DFT results

rhombohedral discandium carbide (Sc2C) (R-3m, rhombohedral), (0001) surface plane
functional: DFT (r2SCAN)
E_vac − E_F: 3.8 eV

NbW2B (Cmcm), (111) surface
functional: DFT (r2SCAN)
E_vac − E_F: 4.7 eV

orthorhombic scandium monogermanide (ScGe) (Cmcm, orthorhombic), (001) surface plane
functional: DFT (r2SCAN)
E_vac − E_F: 3.7 eV

Co2Ge3 (P-3m1), (01-11) surface
functional: DFT (r2SCAN)
E_vac − E_F: 4.5 eV